K4CuP2 [R-3m] / PET-OMat-S (machine-learned potential) / B0: 17 GPa
trigonal Pb7Nb10 [#162] / DFT (r2SCAN) / B0: 111 GPa
SiPd2 [I4/mmm] / SevenNet-0 (machine-learned potential) (remark: doubtful: it relaxed to a cell whose proportions differ from the given one's by over 8%) / B0: 160 GPa
CsGeN [P4/nmm] / DFT-PBEsol / B0: 9 GPa
BaMn2PAs [I4mm] / MACE-MPA-0 (machine-learned potential) / B0: 80 GPa
chalcopyrite AlAgS2 [#122] / PET-OMAD-S (machine-learned potential) / B0: 71 GPa
orthorhombic TiMnAgS4 [#74] / MACE-MPA-0 (machine-learned potential) / B0: 68 GPa
hexagonal Co6CrV [#187] / DFT (r2SCAN) / B0: 286 GPa
trigonal Cd6SSeTe4 [#156] / Stillinger-Weber (force field) / B0: 47 GPa
MgTi3Cu4 [R-3m] / SevenNet-0 (machine-learned potential) / B0: 100 GPa
tetragonal NiCoLa2C [#123] / DFT (r2SCAN) / B0: 97 GPa
monoclinic Ni2Ca3Sr2 [#12] / PET-OMat-S (machine-learned potential) / B0: 24 GPa
hexagonal CoFeAs [#189] / SevenNet-0 (machine-learned potential) / B0: 96 GPa
monoclinic C18H14N2O2S2 [#14] / r2SCAN+D3(BJ) / B0: 14 GPa
hexagonal AlTaTi [#194] / PET-OMAD-S (machine-learned potential) / B0: 136 GPa
cubic InZnAgPd [#216] / DFT-PBEsol / B0: 126 GPa
orthorhombic V2CuO6 [#38] / MACE-MPA-0+D3(BJ) (machine-learned potential) / B0: 60 GPa
orthorhombic MoVTa4 [#38] / MACE-MPA-0 (machine-learned potential) / B0: 218 GPa
FePdB2 [Imma] / MACE-MPA-0 (machine-learned potential) / B0: 199 GPa
Rb2NaMnH6 [P-3m1] / SevenNet-0 (machine-learned potential) / B0: 10 GPa
tetragonal TiK2Br6 [#87] / DFT-PBEsol / B0: 13 GPa
monoclinic ordered AlP0.4As0.2Sb0.4 [#9] / PET-OMAD-S (machine-learned potential) / B0: 65 GPa
cubic ordered Sn0.5Si2.5N4 [#216] / DFT (r2SCAN) / B0: 287 GPa
Ta4Cr2C3 [P3m1] / hybrid DFT (HSE06) / B0: 271 GPa
rhombohedral CoGaF6 [#148] / PET-OMat-S (machine-learned potential) / B0: 34 GPa
hexagonal Ga3NiSc3Ge2 [#189] / DFT (r2SCAN) / B0: 101 GPa
tetragonal Ti2Mn2CSi2 [#139] / DFT-PBEsol / B0: 197 GPa
tetragonal Rb2HCl [#123] / rVV10 / B0: 17 GPa
orthorhombic Cu5Pt3 [#65] / SevenNet-l3i5 (machine-learned potential) / B0: 166 GPa
tetragonal CuIr2Hf [#123] / DFT (r2SCAN) / B0: 248 GPa
A15 PdV3 / DFT (r2SCAN) / B0: 213 GPa
hexagonal CoTi3Hf3Sb2 [#189] / PET-OMat-S (machine-learned potential) / B0: 117 GPa